First-principles data

1. zirconium niobium manganese silicide (ZrNb<sub>3</sub>Mn<sub>6</sub>Si<sub>2</sub>) [#156]: r2SCAN meta-GGA volume per atom 14 A^3/atom
2. lithium iron arsenide (Li<sub>3</sub>Fe<sub>4</sub>As<sub>4</sub>) [#99]: r2SCAN meta-GGA volume per atom 17 A^3/atom
3. vanadium molybdenum oxide (V<sub>2</sub>MoO<sub>7</sub>) [#2]: r2SCAN+U+rVV10 max. atomic moment 1.39 μB, μ<sub>0M</sub> 0.00 T, energy by which FM order is favored over the best competing order -4 meV per magnetic atom
4. cobalt platinum silicide (CoPtSi) [#62]: r2SCAN meta-GGA max. atomic moment 1.54 μB, μ<sub>0M</sub> 0.00 T, magnitude of the spin polarisation P at the Fermi energy 0.00 %, energy by which FM order is favored over the best competing order -17 meV per magnetic atom